Calculated properties

V3O5 (space group P21/c) was studied in r2SCAN+U, where its ferromagnetic stabilization energy relative to the lowest competing magnetic order equals 7 meV per magnetic atom.

Bi2NiHfO6 (space group Pc) was studied in HSE06+D3, where its ΔH_f equals -1.95 eV/atom.

CrF3 (space group I4/mcm) was studied in r2SCAN+U, where its magnetic moment equals 0.00 μB per atom.

YFePdAs2 (space group P3m1) was studied in DFT (r2SCAN), where its largest atomic magnetic moment equals 3.06 μB, its μ_0M_s equals 0.00 T, its absolute value of the spin polarization at E_F equals 0.00 % and its ferromagnetic stabilization energy relative to the lowest competing magnetic order equals -133 meV per magnetic atom.

Within r2SCAN+U, ZrTiVO6 (space group Pca21) is found to have a computed electronic band gap of 0.89 eV.

AgTiO2 (space group R-3m) was studied in r2SCAN+U, where its crystal density equals 5.27 g/cc, its E_compound − E_competing phases equals 289 meV atom⁻¹ and its density of states at the Fermi energy equals 0.33 per eV per atom.

MnCoAl (space group P4mm) was studied in DFT (r2SCAN), where its G-modulus equals 90 GPa and its tensile modulus equals 215 GPa.

Within r2SCAN+rVV10, HfTi2Nb5Se12 (space group P321) (remark: the magnetic order is undecided) is found to have a largest atomic magnetic moment of 0.73 μB, a μ_0M_s of 0.05 T, an absolute value of the spin polarization at E_F of 45 % and a ferromagnetic stabilization energy relative to the lowest competing magnetic order of 0.0 meV per magnetic atom.